Compound; Space group; System; Functional; Remark; ΔH_f [eV per atom]
WMo2S3Se3; -; two-dimensional crystal; DFT-PBEsol; -; -0.81
WGeSn; No. 12; -; DFT-PBE; doubtful: it includes the strain energy of another functional's geometry; 0.42